- Sr/W co-doped tetragonal Hf0.5Zr0.5O2 (P42/nmc) with 3.12% Sr and 3.12% W on the cation sites, stress-free, Hf15Zr15SrWO64 SQS supercell, one configuration: r2SCAN+rVV10 CN_eff(W) 4.3, mean W bond length 1.837 Å, CN_eff(O) 3.2, mean O bond length 2.128 Å